Simulation summary

Formula & Space group & Theory & Remark & Result \\
\hline
KNaSnPbBr$_6$ & R3, No. 146 & PET-OMat-S (machine-learned potential) & - & Debye temperature Θ$_D$ from the average sound velocity 109.9 K \\
TlInSeCl$_6$ & I-4, No. 82 & AM05 & doubtful: it includes the strain energy of another functional's geometry & E$_f$ -0.58 eV per atom \\